DFT results

Crystal, Symmetry, Method, Lattice constant a [Å], Lattice constant c [Å]
Fe3SbO4F3, R32, PBE+U, 14.65, 3.838